First-principles data

LDA predicts that a (010)-oriented Ta₂O₅ surface [Cmmm] (t_film = 13.0 Å) has a theoretical energy band gap of 0.85 eV. When bulk Ta2O5 (phase not stated) is measured, the band gap is 4.0 eV. r2SCAN gives CuAu-ordered Al₀.₅Ga₀.₅N [P-4m2] a theoretical energy band gap of 3.28 eV. HSE06 predicts that cubic perovskite SrHfO₃ has a theoretical energy band gap of 5.23 eV. In the lab, it shows a band gap of 6.1 eV (cubic perovskite). PBEsol predicts that an atomically thin sheet of ordered WSe₁.₅Te₀.₅ has a theoretical energy band gap of 1.48 eV. HSE06@PBE predicts that In₃Ga₃Al₂N₈ [Pm] has a theoretical energy band gap of 2.03 eV. HSE06@PBE gives SnGe₅C₆ [P31m] a theoretical energy band gap of 3.09 eV. HSE06 gives Li2BiNbO6 [C2/m] a theoretical energy band gap of 3.09 eV. HSE06@PBE predicts that a (111)-oriented vacancy-ordered double perovskite Cs₂SnCl₆ surface [Fm-3m] (t_film = 6.0 Å) has a theoretical energy band gap of 4.36 eV. Experimentally, bulk Cs2SnCl6 (vacancy-ordered double perovskite, Fm-3m) has a band gap of 3.9 eV. HSE06 gives chalcopyrite MgSnAs2 [I-42d] a theoretical energy band gap of 1.08 eV. HSE06@PBE predicts that ordered Ga₀.₈Al₀.₂As [Cm] has a theoretical energy band gap of 1.66 eV. Experiment gives Ga0.8Al0.2As (alloy, F-43m) a band gap of 1.76 eV (film, low temperature, -400 mV bias, photocurrent onset). rev-vdW-DF2 predicts that an atomically thin sheet of ordered W₀.₅Mo₀.₅Te₂ [Pmn2₁] (2 monolayers) has a theoretical energy band gap of 0.00 eV. HSE06@PBE predicts that an atomically thin sheet of ordered InSe₀.₅S₀.₅ [P6₃mc] (2 monolayers) has a theoretical energy band gap of 1.89 eV. PBE predicts that a (110)-oriented Ni₂Cu₃Al₅ surface [P4/mmm] (t_film = 4.2 Å) has a theoretical energy band gap of 0.00 eV. r²SCAN+D3(BJ)-ATM predicts that an atomically thin sheet of NbSnS₄ [P2/m] (3 monolayers) has a theoretical energy band gap of 0.00 eV. r2SCAN predicts that a (001)-oriented PdNiGe surface [P4/nmm] (t_film = 18.6 Å) has a theoretical energy band gap of 0.00 eV. PBE gives ordered In₀.₅Ga₀.₅P [P3m1] a theoretical energy band gap of 0.76 eV. Experiment gives In0.5Ga0.5P (alloy, F-43m) a band gap of 1.92 eV (298 K, totally disordered alloy, near 1:1 Ga:In). PBE0 gives wurtzite CdS [P63mc] a theoretical energy band gap of 2.85 eV. In the lab, it shows a band gap of 2.4 eV (295 K). PBE0@PBE predicts that the (11-20) surface of MgCdSSe [P3m1] (10.4 Å film) has a theoretical energy band gap of 3.54 eV. RPBE+D3 predicts that Cd₂Zn₂SiGeS₈ [C2/m] has a theoretical energy band gap of 0.24 eV. PBE gives ordered Ga₀.₂Al₀.₈P [R3m] a theoretical energy band gap of 1.57 eV. PBE0@PBE gives the (100) surface of CdSn2O3 [C2/m] (4.6 Å film) a theoretical energy band gap of 2.44 eV. r²SCAN+D4 predicts that a (110)-oriented ordered Mg₀.₇₅Zn₀.₂₅O surface [P4/mmm] (t_film = 8.5 Å) has a theoretical energy band gap of 3.05 eV. PW91 gives a (100)-oriented ordered Mg₀.₅Zn₀.₅O surface [Pmn2₁] (t_film = 6.5 Å) a theoretical energy band gap of 2.40 eV. Measurements on Mg0.5Zn0.5O (alloy) find a band gap of 4.5 eV (film). HSE06 gives BaSe₂ [C2/c] a theoretical energy band gap of 1.51 eV.